| Compound | System | Functional | Remark | Result |
|---|---|---|---|---|
| parallel-plate capacitor of wurtzite-type AlN(0001) with both Pt(111) plates grounded | 8 cation planes thick, fcc Pt strained to fit the film, abrupt single-domain model, with 1/3 N removed and 1/3 O added for each outermost cation at its top interface, polarized toward the top interface | r²SCAN+rVV10 | not checked against measurements; an electrode reconstructed | normal component of the zero-field polarization for the geometry of the film's central layers, measured from the centrosymmetric layered hexagonal structure 133.0 μC/cm2; D at the film center 131.1 μC/cm2; mid-film strain along the film normal, referenced to bulk with identical in-plane lattice constants -0.1 % |
| t-PbTiO$_3$(001) (space group P4mm) between Ni-terminated NiAl(001) electrodes in short circuit | 16 cation planes thick, ending in TiO2 below and PbO above, CsCl-type NiAl strained to fit the film, abrupt single-domain model, polarized away from the top interface | r²SCAN+rVV10 | not checked against measurements; carriers spilled into the film in r2SCAN+rVV10, so barriers and fields reflect a pinned band edge, not the interface | out-of-plane zero-field polarization of the structure at the film center 61.4 μC/cm2; D at the film center 58.7 μC/cm2 |
| polar tetragonal (P4mm) KNbO$_3$(001) slab between the (001) faces of two short-circuited iron electrodes | 17 cation planes thick, ending in KO, bcc Fe strained to fit the film, abrupt single-domain model | r²SCAN+rVV10 | not checked against measurements; carriers spilled into the film in r2SCAN+rVV10, so barriers and fields reflect a pinned band edge, not the interface | out-of-plane zero-field polarization of the structure at the film center 23.6 μC/cm2 |
| a shorted capacitor of wurtzite ZnO (0001) between N-ended MoN(0001) electrodes | 8 cation planes thick, NiAs-type MoN strained to fit the film, abrupt single-domain model | r²SCAN+rVV10 | not checked against measurements; an electrode reconstructed; carriers spilled into the film in r2SCAN+rVV10, so barriers and fields reflect a pinned band edge, not the interface | normal component of the zero-field polarization for the geometry of the film's central layers, measured from the centrosymmetric layered hexagonal structure 82.5 μC/cm2; D at the film center 81.3 μC/cm2 |
| a shorted capacitor of polar (Pca21) HfO2 (111) between Ru(0001) electrodes | 6 cation planes thick, hcp Ru strained to fit the film, abrupt single-domain model, polarization counted from cubic fluorite, with 1/2 O removed and 1/2 F added for each outermost cation at its top interface, polarized toward the top interface | r²SCAN+rVV10 | not checked against measurements | zero-field P$_z$ of the mid-film structure (cubic fluorite reference) 33.4 μC/cm2; D at the film center 33.8 μC/cm2; mid-film strain along the film normal, referenced to bulk with identical in-plane lattice constants 0.0 %; mean out-of-plane polar shift between the cation and anion sublattices in the bulk 0.17 Å |
| short-circuited Ir/o-Hf$_{0.5}$Zr$_{0.5}$O$_2$/Ir heterostructure (polar Pca2_1 phase, all layers (111)-oriented) | 6 cation planes thick, ordered alloy, fcc Ir strained to fit the film, abrupt single-domain model, polarization counted from cubic fluorite, with 1 O removed for each outermost cation at its top interface, polarized toward the top interface | r²SCAN+rVV10 | not checked against measurements | zero-field P$_z$ of the mid-film structure (cubic fluorite reference) 23.8 μC/cm2; D at the film center 21.7 μC/cm2; mid-film strain along the film normal, referenced to bulk with identical in-plane lattice constants 0.3 %; mean out-of-plane polar shift between the cation and anion sublattices in the bulk 0.17 Å |
| parallel-plate capacitor of wurtzite-type ZnO(0001) with both Mo(110) plates grounded | 8 cation planes thick, bcc Mo strained to fit the film, single domain | r²SCAN+rVV10 | not checked against measurements; an interface reacted; carriers spilled into the film in r2SCAN+rVV10, so barriers and fields reflect a pinned band edge, not the interface | normal component of the zero-field polarization for the geometry of the film's central layers, measured from the centrosymmetric layered hexagonal structure 85.6 μC/cm2; D at the film center 85.9 μC/cm2 |
| short-circuited IrO$_2$(100)/Pca2_1-Hf$_{0.5}$Zr$_{0.5}$O$_2$(001)/IrO$_2$(100) heterostructure with each electrode terminated by its O plane | 8 cation planes thick, ordered alloy, rutile IrO2 strained to fit the film, abrupt single-domain model, polarization counted from cubic fluorite, with 1 O added for each outermost cation at its top interface, polarized away from the top interface | r²SCAN+rVV10 | not checked against measurements; the film became distorted at an interface | zero-field P$_z$ of the mid-film structure (cubic fluorite reference) 29.4 μC/cm2; D at the film center 24.1 μC/cm2; mid-film strain along the film normal, referenced to bulk with identical in-plane lattice constants 0.7 %; mean out-of-plane polar shift between the cation and anion sublattices in the bulk 0.29 Å |
| zero-bias MIM junction of FE Hf$_{0.5}$Zr$_{0.5}$O$_2$(001) (Pca2_1) with Mo(110) on both sides | 8 cation planes thick, ordered alloy, bcc Mo strained to fit the film, single domain, polarization counted from cubic fluorite, with Ge in place of all the outermost cations at its top interface, polarized away from the top interface | r²SCAN+rVV10 | not checked against measurements; an interface reacted; the film became distorted at an interface | zero-field P$_z$ of the mid-film structure (cubic fluorite reference) 41.0 μC/cm2; D at the film center 37.7 μC/cm2; mid-film strain along the film normal, referenced to bulk with identical in-plane lattice constants 0.3 % |
| parallel-plate capacitor of wurtzite-type Al$_{0.67}$Sc$_{0.33}$N(0001) with both Mo(110) plates grounded | 8 cation planes thick, ordered alloy with zigzag chains of the rarer cation, bcc Mo strained to fit the film, abrupt single-domain model, with Sc in place of all the outermost cations at its top interface, polarized toward the top interface | r²SCAN+rVV10 | not checked against measurements | normal component of the zero-field polarization for the geometry of the film's central layers, measured from the centrosymmetric layered hexagonal structure 112.2 μC/cm2; D at the film center 115.9 μC/cm2; mid-film strain along the film normal, referenced to bulk with identical in-plane lattice constants 0.8 %; mean out-of-plane polar shift between the cation and anion sublattices in the bulk 0.50 Å |
| zero-bias MIM junction of FE ZrO$_2$(001) (Pca2_1) with W(110) on both sides | 8 cation planes thick, bcc W strained to fit the film, abrupt single-domain model, polarization counted from cubic fluorite, with 1 O removed for each outermost cation at its top interface, polarized away from the top interface | r²SCAN+rVV10 | not checked against measurements | zero-field P$_z$ of the mid-film structure (cubic fluorite reference) 60.3 μC/cm2; D at the film center 62.0 μC/cm2; mid-film strain along the film normal, referenced to bulk with identical in-plane lattice constants -0.3 %; mean out-of-plane polar shift between the cation and anion sublattices in the bulk 0.29 Å |